DFT-PBE predicts that KLaHf2O6 [C2/m] has an average volume per atom of 19.2 A^3/atom.
DFT-PBE predicts that Bi2Te [P-3m1] (+1.5% biaxial strain in the (0001) plane) has a lattice strain perpendicular to the (0001) planes of -1.859 %.
revTPSS predicts that Fe3Co2Pt [P2/m] has a magnetic moment per atom of 2.02 μB/atom.
PET-MAD-S 1.6 (machine-learned potential) predicts that InAlBi2 [Pmmm] (remark: without LO-TO splitting) has a highest Γ-point phonon frequency of 151 1/cm.